Relaxed structures from a DFT study of Be on Al's site at the As core of the 90° Shockley partial in AlAs (F-43m)

They can include metastable forms and reference structures, such as a clean host or a free molecule. Learned potentials proposed many of the starting structures, and made any amorphous part.

The defect in the dipole's cell (Al287As288Be, charge -3), relaxed in r2SCAN:
576
Lattice="19.6482 -19.728 0.0167 22.0094 19.728 -0.0284 0 0 16.0645" pbc="T T T"
Al 22.722 -16.021 0.014
As 22.628 -13.559 0.011
Al 17.998 -12.737 0.011
As 10.989 -10.267 0.017
As 17.979 -10.27 0.011
As 24.898 -10.245 0.008
Al 20.304 -9.447 0.012
As 20.35 -6.984 0.016
As 27.234 -6.993 0.014
Al 22.675 -6.152 0.016
Al 29.55 -6.199 0.025
Al 8.609 -6.125 0.017
Al 15.721 -6.148 0.007
As 8.516 -3.667 0.02
As 15.858 -3.691 0.005
As 22.818 -3.691 0.018
As 29.606 -3.745 0.028
Al 3.806 -2.861 0.009
Al 18.224 -2.869 0.018
Al 25.157 -2.861 0.014
As 18.594 -0.426 0.014
Al 1.088 0.415 0.015
Al 7.929 0.407 0.043
Al 20.923 0.418 0.018
As 21.199 2.874 0.012
As 14.401 3.016 -0.008
Al 23.536 3.706 0.016
Al 16.686 3.76 0.01
As 30.648 6.123 0.012
As 16.751 6.2 0.012
As 23.637 6.17 0.009
Al 19.048 7.006 0.007
Al 25.972 6.981 0.014
Al 32.986 6.965 -0.007
As 12.147 9.431 -0.001
As 19.063 9.456 0.005
As 25.999 9.451 0.002
Al 14.457 10.214 0.005
Al 21.362 10.287 -0.002
Al 28.327 10.277 0.008
As 14.432 12.644 0.015
As 21.318 12.746 -0.012
As 28.298 12.746 -0.008
Al 23.623 13.57 -0.014
Al 31.949 -3.054 0.106
As 3.431 -0.414 0.073
Al 30.64 3.633 0.052
Al 13.973 0.618 0.262
As 32.481 -0.636 0.531
Al 11.648 0.61 1.368
As 34.775 -0.634 1.672
As 12.26 -3.576 1.863
As 10.965 2.936 1.927
As 16.96 -16.853 2.009
Al 19.269 -16.021 2.018
As 19.167 -13.56 2.017
As 26.062 -13.518 1.997
Al 14.468 -12.772 2.017
Al 21.479 -12.733 2.018
As 14.476 -10.283 2.014
As 21.455 -10.273 2.018
As 28.333 -10.266 2.007
Al 16.812 -9.45 2.021
Al 30.645 -9.496 2.022
Al 9.828 -9.406 2.032
Al 23.765 -9.434 2.02
As 30.632 -7.068 2.036
As 16.863 -6.978 2.027
As 23.806 -6.979 2.023
As 9.841 -6.908 2.022
Al 19.205 -6.158 2.026
Al 26.121 -6.155 2.023
Al 12.192 -6.062 1.955
As 5.027 -3.668 2.025
As 19.35 -3.695 2.033
As 26.236 -3.7 2.03
Al 35.132 -3.061 1.972
Al 21.702 -2.857 2.028
Al 28.564 -2.899 2.05
Al 14.706 -2.817 1.994
As 22.064 -0.408 2.02
As 28.868 -0.444 2.021
Al 17.547 0.409 2.046
Al 24.446 0.412 2
Al 39.287 0.414 1.982
As 4.222 2.874 2.001
As 17.767 2.87 2.017
As 24.706 2.872 2.012
Al 34.167 3.563 1.998
Al 20.073 3.705 2.022
Al 27.083 3.654 2.027
Al 6.484 3.763 1.967
Al 13.231 3.8 1.978
As 27.146 6.137 2.014
As 34.145 6.075 1.991
As 13.292 6.234 2.011
As 20.177 6.165 2.015
Al 29.492 6.949 2.04
Al 8.711 7.025 1.965
Al 15.601 6.996 2.018
Al 22.489 6.998 2.016
As 15.605 9.436 2.025
As 29.515 9.443 2.014
As 22.519 9.463 2.008
Al 17.899 10.262 2.012
Al 24.837 10.29 2.008
As 17.856 12.712 2.005
As 24.806 12.756 1.998
Al 20.142 13.555 1.995
Al 27.127 13.594 2.002
As 20.018 16.011 1.975
Al 22.304 16.85 1.977
As 21.975 19.305 1.984
Al 32.948 -6.345 2.066
As 32.907 -3.949 2.137
Al 7.352 -2.789 2.061
As 15.271 -0.421 2.072
Al 4.637 0.426 2.056
As 31.749 2.795 2.083
As 7.02 -0.34 2.182
Al 31.164 0.376 2.295
As 11.794 -0.387 3.682
Al 11.201 -2.759 3.932
As 38.064 -0.419 3.921
Al 35.571 0.325 3.872
As 20.436 -16.85 4.022
Al 22.736 -16.018 4.028
As 15.66 -13.593 4.019
As 22.632 -13.558 4.025
Al 17.985 -12.754 4.023
Al 24.93 -12.722 4.021
As 10.99 -10.285 4.031
As 17.977 -10.286 4.023
As 24.899 -10.268 4.025
Al 20.302 -9.454 4.026
Al 13.312 -9.409 4.014
Al 27.205 -9.448 4.02
As 20.355 -6.992 4.028
As 27.22 -7.005 4.032
As 13.338 -6.914 3.995
Al 22.678 -6.15 4.031
Al 29.53 -6.213 4.046
Al 15.699 -6.125 4.031
Al 8.682 -6.009 4.033
As 36.257 -3.76 4.032
As 15.807 -3.657 4.043
As 22.822 -3.694 4.033
As 8.712 -3.49 4.039
Al 3.781 -2.871 4.022
Al 18.196 -2.854 4.034
As 3.437 -0.418 4.017
As 25.512 -0.413 4.039
Al 1.11 0.42 3.998
Al 14.091 0.393 4.045
Al 20.927 0.417 4.04
As 35.403 2.804 3.987
As 14.322 2.866 3.971
As 21.213 2.873 4.023
As 7.561 3.018 4.001
Al 16.621 3.69 4.015
Al 23.551 3.701 4.022
Al 37.741 3.657 3.98
Al 9.862 3.793 3.955
As 16.719 6.149 4.024
As 9.855 6.236 3.966
As 23.652 6.171 4.017
Al 32.986 6.941 4.012
Al 12.153 7.028 4.014
Al 19.023 6.976 4.02
Al 25.986 6.993 4.017
As 19.048 9.432 4.016
As 12.147 9.46 4.022
As 26.022 9.471 4.01
Al 14.462 10.222 4.045
Al 21.349 10.273 4.014
Al 28.355 10.314 4.016
As 21.307 12.732 4.003
As 28.359 12.806 4.003
Al 16.703 13.518 4.02
Al 23.611 13.561 4.001
As 23.486 16.019 3.988
Al 18.85 16.868 3.974
As 29.566 -3.782 4.073
Al 31.849 -2.961 4.128
Al 25.156 -2.857 4.051
As 32.296 -0.617 4.108
As 18.58 -0.412 4.09
Al 27.899 0.353 4.15
As 28.222 2.829 4.058
Al 30.624 3.589 4.123
As 30.649 6.092 4.065
As 14.437 12.648 4.074
Al 8.044 0.619 4.275
Al 10.365 0.608 5.386
Al 39.269 0.403 5.924
As 10.977 2.941 5.941
As 16.94 -16.861 6.018
Al 19.257 -16.032 6.026
As 19.161 -13.567 6.032
As 26.063 -13.516 6.042
Al 14.488 -12.75 6.026
Al 21.475 -12.739 6.033
As 14.483 -10.269 6.017
As 21.451 -10.277 6.035
As 28.341 -10.262 6.025
Al 30.65 -9.471 6.045
Al 9.827 -9.411 6.037
Al 16.818 -9.449 6.028
Al 23.761 -9.435 6.03
As 16.868 -6.984 6.026
As 23.802 -6.981 6.039
As 9.839 -6.913 6.036
Al 19.207 -6.163 6.032
Al 26.119 -6.153 6.043
Al 12.188 -6.064 6.023
As 5.004 -3.7 6.019
As 19.347 -3.706 6.031
As 12.249 -3.574 6.026
Al 21.693 -2.867 6.036
Al 35.116 -2.916 6.045
Al 7.317 -2.807 6.028
As 34.862 -0.464 6.035
As 22.035 -0.42 6.038
Al 24.366 0.42 6.027
As 4.214 2.88 6.025
As 17.744 2.864 6.027
As 24.684 2.88 6.035
Al 34.223 3.623 6.034
Al 13.265 3.732 5.988
Al 20.064 3.69 6.025
Al 27.05 3.692 6.044
Al 6.486 3.764 6.033
As 34.177 6.116 6.019
As 13.288 6.183 6.007
As 20.172 6.155 6.026
As 27.131 6.166 6.033
Al 8.716 7.023 5.985
Al 15.591 6.98 6.034
Al 22.488 6.986 6.023
As 22.516 9.451 6.018
As 29.51 9.454 6.029
Al 17.901 10.248 6.024
Al 24.834 10.275 6.016
As 17.865 12.695 6.017
As 24.797 12.739 6.006
Al 20.143 13.56 6.008
Al 27.116 13.571 6.005
As 20.02 16.02 5.988
Al 22.307 16.859 5.994
As 21.993 19.318 5.973
As 30.643 -7.04 6.057
Al 32.944 -6.256 6.098
As 26.242 -3.706 6.058
Al 14.666 -2.795 6.069
Al 28.548 -2.809 6.074
As 29.128 -0.452 6.087
As 6.747 -0.407 6.104
Al 4.473 0.417 6.061
Al 17.379 0.416 6.082
As 31.895 2.752 6.135
Al 29.48 6.965 6.053
As 15.603 9.424 6.053
As 32.895 -3.832 6.161
As 14.991 -0.349 6.193
Al 32.429 0.298 6.305
As 10.22 -0.403 7.685
Al 10.836 -2.784 7.938
Al 27.809 0.361 7.923
Al 35.996 0.397 7.946
As 20.426 -16.853 8.036
Al 22.724 -16.021 8.043
As 15.675 -13.558 8.038
As 22.63 -13.558 8.041
Al 17.998 -12.736 8.041
Al 24.919 -12.692 8.036
As 10.983 -10.28 8.048
As 17.977 -10.271 8.042
As 24.898 -10.245 8.04
Al 13.316 -9.439 8.029
Al 20.302 -9.448 8.042
Al 27.211 -9.439 8.034
As 13.364 -6.96 8.009
As 20.344 -6.987 8.046
As 27.233 -6.994 8.048
Al 15.716 -6.153 8.036
Al 22.667 -6.155 8.046
Al 8.609 -6.125 8.046
As 36.262 -3.796 8.031
As 8.516 -3.667 8.049
As 15.852 -3.695 8.034
Al 3.808 -2.861 8.037
Al 18.216 -2.873 8.042
Al 25.128 -2.86 8.048
As 18.58 -0.43 8.036
As 25.439 -0.412 8.045
As 38.299 -0.437 8
Al 1.098 0.416 8.038
Al 20.904 0.418 8.03
As 28.195 2.831 8.045
As 35.467 2.833 8.038
As 7.626 2.883 8.013
As 21.196 2.872 8.039
As 14.402 3.015 8.022
Al 23.532 3.704 8.039
Al 37.779 3.703 8.012
Al 9.881 3.775 7.956
Al 16.688 3.756 8.038
As 9.853 6.218 7.988
As 16.754 6.197 8.041
As 23.636 6.169 8.037
Al 32.972 6.946 8.023
Al 12.159 6.998 8.015
Al 19.051 7.003 8.036
Al 25.969 6.985 8.041
As 12.151 9.433 8.024
As 19.065 9.454 8.034
As 25.998 9.454 8.031
Al 21.364 10.284 8.026
Al 28.327 10.275 8.036
As 21.319 12.743 8.015
As 28.298 12.744 8.021
Al 16.708 13.494 8.024
Al 23.624 13.569 8.015
As 23.509 16.028 8
Al 18.864 16.825 8.014
Al 29.545 -6.194 8.07
As 29.597 -3.751 8.077
As 22.797 -3.698 8.053
As 3.438 -0.413 8.102
Al 7.928 0.407 8.071
Al 30.601 3.568 8.099
As 30.641 6.079 8.056
Al 14.451 10.243 8.059
As 14.417 12.683 8.101
Al 31.921 -3.055 8.278
Al 13.976 0.616 8.291
As 32.404 -0.626 8.689
Al 11.65 0.608 9.398
As 34.718 -0.625 9.76
As 12.258 -3.577 9.894
As 16.977 -16.844 10.037
Al 19.283 -16.015 10.047
As 19.172 -13.555 10.047
As 26.064 -13.52 10.027
Al 14.464 -12.771 10.047
Al 21.482 -12.733 10.049
As 14.471 -10.283 10.045
As 21.453 -10.274 10.049
As 28.339 -10.269 10.036
Al 30.655 -9.502 10.048
Al 12.191 -6.063 9.986
Al 35.07 -3.062 10.041
Al 14.704 -2.818 10.025
As 28.781 -0.47 9.996
Al 24.319 0.431 10.036
Al 39.349 0.43 10.007
As 4.223 2.873 10.031
As 10.966 2.935 9.957
As 17.767 2.865 10.047
Al 34.169 3.567 10.036
Al 6.486 3.761 9.998
Al 13.233 3.799 10.008
As 34.137 6.076 10.027
As 13.293 6.233 10.041
As 20.178 6.161 10.045
Al 8.713 7.023 9.995
Al 15.602 6.992 10.048
Al 22.489 6.997 10.045
As 29.512 9.442 10.044
As 22.52 9.461 10.037
Al 17.904 10.255 10.044
Al 24.837 10.291 10.038
As 17.866 12.702 10.038
As 24.808 12.757 10.027
Al 20.151 13.546 10.028
Al 27.129 13.595 10.031
As 20.042 16.001 10.012
Al 22.323 16.847 10.011
As 22.016 19.304 10.021
Al 16.808 -9.452 10.051
Al 9.825 -9.406 10.059
Al 23.762 -9.439 10.052
As 30.648 -7.081 10.059
As 16.855 -6.981 10.058
As 23.795 -6.986 10.053
As 9.84 -6.908 10.052
Al 19.196 -6.162 10.055
Al 26.11 -6.168 10.055
As 5.03 -3.668 10.054
As 19.329 -3.7 10.065
As 26.218 -3.716 10.058
Al 21.674 -2.863 10.056
Al 28.55 -2.94 10.11
Al 7.355 -2.789 10.091
As 15.27 -0.423 10.104
As 21.977 -0.41 10.063
Al 4.643 0.427 10.086
Al 17.547 0.405 10.076
As 24.677 2.882 10.053
Al 20.072 3.701 10.052
Al 27.053 3.678 10.052
As 27.132 6.155 10.052
Al 29.485 6.947 10.064
As 15.609 9.431 10.057
Al 32.926 -6.233 10.15
As 7.024 -0.339 10.213
As 31.747 2.743 10.155
As 32.813 -3.826 10.38
Al 31.047 0.341 10.483
As 11.795 -0.387 11.714
As 38.127 -0.423 11.934
Al 35.729 0.397 11.851
As 15.672 -13.569 12.05
Al 27.198 -9.472 12.049
Al 13.312 -9.405 12.046
As 13.336 -6.912 12.028
As 36.276 -3.772 12.049
Al 11.202 -2.759 11.964
Al 1.134 0.424 12.035
Al 27.724 0.389 11.987
As 35.447 2.849 12.014
As 14.321 2.865 12.004
As 7.56 3.017 12.033
Al 16.623 3.683 12.046
Al 37.781 3.691 12.007
Al 9.862 3.79 11.987
As 9.855 6.233 11.998
Al 12.154 7.023 12.046
Al 32.982 6.953 12.041
As 19.054 9.425 12.047
As 26.019 9.48 12.045
Al 21.354 10.267 12.046
Al 28.353 10.32 12.044
As 21.316 12.726 12.035
As 28.359 12.81 12.034
Al 16.707 13.506 12.048
Al 23.618 13.558 12.034
As 23.501 16.016 12.022
Al 18.865 16.848 12.001
As 20.442 -16.849 12.054
Al 22.74 -16.02 12.06
As 22.63 -13.562 12.057
Al 17.997 -12.743 12.053
Al 24.929 -12.732 12.052
As 10.987 -10.276 12.062
As 17.978 -10.278 12.055
As 24.892 -10.281 12.056
Al 20.302 -9.454 12.056
As 20.346 -6.993 12.059
As 27.203 -7.038 12.058
Al 29.517 -6.273 12.061
Al 22.666 -6.158 12.059
Al 15.698 -6.125 12.065
Al 8.683 -6.007 12.064
As 29.634 -3.875 12.063
As 15.802 -3.658 12.078
As 22.793 -3.701 12.061
As 8.713 -3.489 12.071
Al 3.792 -2.872 12.055
Al 18.188 -2.856 12.072
Al 25.121 -2.877 12.057
As 3.453 -0.419 12.052
As 18.56 -0.412 12.136
As 25.398 -0.419 12.052
Al 14.093 0.392 12.079
Al 20.898 0.422 12.097
As 28.205 2.835 12.079
As 21.202 2.876 12.063
Al 30.621 3.606 12.149
Al 23.534 3.714 12.059
As 16.722 6.14 12.052
As 30.642 6.103 12.095
As 23.644 6.181 12.054
Al 19.025 6.969 12.052
Al 25.977 7.004 12.053
As 12.148 9.453 12.054
Al 14.461 10.22 12.07
As 14.44 12.643 12.099
Be 31.677 -3.067 12.272
Al 8.043 0.618 12.308
As 31.222 -0.779 12.742
Al 10.364 0.606 13.419
As 28.943 -0.625 13.846
As 34.84 -0.489 13.887
As 16.952 -16.855 14.048
As 32.824 -3.822 14.044
Al 28.517 -3.048 14.019
Al 35.059 -2.967 14.018
Al 39.294 0.414 13.958
As 10.975 2.939 13.974
Al 13.264 3.731 14.021
As 13.286 6.181 14.042
As 34.19 6.151 14.045
Al 8.715 7.017 14.018
As 17.875 12.686 14.042
As 24.799 12.741 14.044
Al 20.151 13.554 14.038
Al 27.118 13.571 14.039
As 20.036 16.015 14.013
Al 22.32 16.857 14.024
As 22.007 19.317 14.002
Al 19.268 -16.028 14.06
As 19.162 -13.565 14.064
As 26.061 -13.52 14.075
Al 14.503 -12.731 14.059
Al 21.475 -12.742 14.066
As 14.489 -10.255 14.05
As 21.445 -10.282 14.067
As 28.339 -10.27 14.058
Al 30.65 -9.484 14.08
Al 9.827 -9.404 14.07
Al 16.824 -9.442 14.062
Al 23.754 -9.449 14.061
As 30.643 -7.059 14.085
As 16.871 -6.978 14.06
As 23.783 -6.998 14.068
As 9.84 -6.908 14.07
Al 19.209 -6.16 14.068
Al 26.099 -6.198 14.065
Al 32.936 -6.24 14.103
Al 12.189 -6.061 14.057
As 26.186 -3.753 14.067
As 5.007 -3.7 14.056
As 19.348 -3.702 14.068
As 12.249 -3.572 14.06
Al 21.693 -2.865 14.075
Al 7.319 -2.807 14.064
Al 14.665 -2.795 14.106
As 6.749 -0.407 14.14
As 22.037 -0.417 14.085
Al 4.476 0.416 14.101
Al 17.375 0.417 14.13
Al 24.365 0.433 14.076
As 4.213 2.879 14.06
As 17.741 2.864 14.065
As 24.678 2.888 14.07
Al 20.06 3.693 14.067
Al 27.039 3.696 14.064
Al 34.26 3.674 14.058
Al 6.485 3.761 14.067
As 20.17 6.156 14.064
As 27.13 6.168 14.065
Al 15.593 6.967 14.06
Al 22.485 6.989 14.062
Al 29.474 6.984 14.079
As 15.611 9.406 14.069
As 22.516 9.453 14.056
As 29.507 9.468 14.058
Al 17.905 10.24 14.053
Al 24.834 10.278 14.054
As 14.987 -0.348 14.232
As 31.935 2.81 14.153
Al 32.587 0.399 14.358
As 10.22 -0.403 15.719
Al 35.95 0.38 15.865
As 13.369 -6.954 16.044
As 36.261 -3.8 16.006
Al 10.836 -2.783 15.973
As 25.58 -0.414 16.018
As 38.266 -0.436 15.995
Al 27.985 0.395 15.996
As 35.464 2.823 16.049
As 7.625 2.882 16.048
As 28.246 2.853 16.043
Al 37.78 3.695 16.042
Al 9.88 3.774 15.99
As 9.85 6.216 16.022
Al 16.71 13.488 16.041
As 23.506 16.029 16.038
Al 18.86 16.826 16.017
As 20.424 -16.853 16.074
As 15.675 -13.563 16.071
Al 24.918 -12.693 16.069
Al 13.323 -9.431 16.064
Al 27.211 -9.44 16.065
Al 12.156 6.996 16.051
